{"formula": "Rb2K2Cd2SnSi", "sg": "Amm2", "xc": "DFT-r2SCAN", "mean distance from Si to its 2 nearest neighbours [Å]": 2.554}